DFT results

Task: estimate the HSE06 result for the (010) surface plane of MnSnSb2O8 (space group Cmmm, no. 65) (3.4 Å thick) (remark: not the ground state; doubtful: it includes the strain energy of another functional's geometry).
Answer: surface energy per unit area 0.91 J m-2

Q: What does PBEsol give for the (010) surface plane of CdHg4SSe4 (space group Imm2, no. 44) (4.3 Å thick)?
A: The surface energy per unit area is 0.19 J m-2.

Q: What does HSE06 give for the (100) surface of Cs2AgBiCl6 (space group I4/m) (11.3 Å film) (remark: doubtful: it includes the strain energy of another functional's geometry)?
A: The surface energy per unit area is 0.21 J m-2.

Task: estimate the HSE06 result for the (100) surface plane of FeCo8 (space group I4/mmm, no. 139) (11.1 Å thick) (remark: doubtful: it includes the strain energy of another functional's geometry).
Answer: surface energy per unit area 2.47 J m-2

Task: estimate the r²SCAN result for the (100) surface of Ta2RuPt (space group I4/mmm) (4.0 Å film).
Answer: surface energy per unit area 2.80 J m-2

Q: What does MACE-MPA-0 (machine-learned potential) give for the (11-20) surface plane of delafossite ScAgO2 (4.8 Å thick)?
A: The surface energy per unit area is 1.03 J m-2.

Q: What does r²SCAN give for the (10-10) surface plane of rhombohedral NaN3 (5.3 Å thick)?
A: The surface energy per unit area is 0.49 J m-2.

Q: What does HSE06 give for the (010) surface plane of Sr5AgO6 (space group C2/m, no. 12) (5.3 Å thick) (remark: doubtful: it includes the strain energy of another functional's geometry)?
A: The surface energy per unit area is 1.32 J m-2.

Task: estimate the PBEsol result for the (100) surface plane of Ti6RhNi5 (space group C2/m, no. 12) (12.7 Å thick).
Answer: surface energy per unit area 2.07 J m-2

Q: What does PET-OMAD-S (machine-learned potential) give for the (010) surface plane of Mg2ZnSi (space group Amm2, no. 38) (9.7 Å thick)?
A: The surface energy per unit area is 0.89 J m-2.

Task: estimate the r²SCAN result for the (10-10) surface of KSrSb (space group P63/mmc) (5.0 Å film).
Answer: surface energy per unit area 0.88 J m-2

Q: What does HSE06 give for the (001) surface plane of SrLaCo (space group Cmcm, no. 63) (7.9 Å thick) (remark: doubtful: it includes the strain energy of another functional's geometry)?
A: The surface energy per unit area is 0.52 J m-2.

Q: What does r²SCAN give for the (100) surface plane of PtNi2 (space group C2/m, no. 12) (11.6 Å thick)?
A: The surface energy per unit area is 2.16 J m-2.

Task: estimate the SevenNet-l3i5 (machine-learned potential) result for the (100) surface plane of Ruddlesden-Popper Rb3Cd2Cl7 (7.8 Å thick).
Answer: surface energy per unit area 0.14 J m-2

Task: estimate the r2SCAN+rVV10 result for the (110) surface of SrPS4 (space group P-1) (10.8 Å film).
Answer: surface energy per unit area 0.15 J m-2

Q: What does N12 give for the (110) surface plane of HfMoO4 (space group I41/amd, no. 141) (5.3 Å thick) (remark: doubtful: it includes the strain energy of another functional's geometry)?
A: The surface energy per unit area is 1.71 J m-2.

Q: What does HSE12s give for the (10-10) surface plane of Hf3PtAl3Ge2 (space group P-62m, no. 189) (11.7 Å thick) (remark: doubtful: it includes the strain energy of another functional's geometry)?
A: The surface energy per unit area is 1.34 J m-2.

Q: What does r²SCAN give for the (100) surface plane of K2CuVSe4 (space group Fddd, no. 70) (4.2 Å thick)?
A: The surface energy per unit area is 0.74 J m-2.

Q: What does PET-OMat-S (machine-learned potential) give for the (110) surface plane of ordered RuGe0.5Si0.5 (space group Fm-3m, no. 225) (6.3 Å thick)?
A: The surface energy per unit area is 1.34 J m-2.

Q: What does GAM give for the (100) surface plane of Ca2Ni2Ga3 (space group C2/m, no. 12) (13.4 Å thick)?
A: The surface energy per unit area is 0.89 J m-2.

Task: estimate the PET-MAD-S 1.6+D3(BJ) (machine-learned potential) result for the (010) surface plane of CsC (space group Pnma, no. 62) (7.4 Å thick) (remark: doubtful: the cells may differ in a second way, such as a distortion that only some of them made, so their differences needn't come from the stated change).
Answer: surface energy per unit area 0.31 J m-2

Task: estimate the PBEsol result for the (100) surface plane of Ir3RhAl4 (space group I4/mmm, no. 139) (4.2 Å thick).
Answer: surface energy per unit area 2.39 J m-2

Task: estimate the PBEsol result for the (10-10) surface plane of Zr3PtNi2Zn3 (space group P-62m, no. 189) (6.0 Å thick).
Answer: surface energy per unit area 2.28 J m-2

Q: What does PBEsol give for the (110) surface plane of AgCu2 (space group I4/mmm, no. 139) (5.7 Å thick)?
A: The surface energy per unit area is 1.43 J m-2.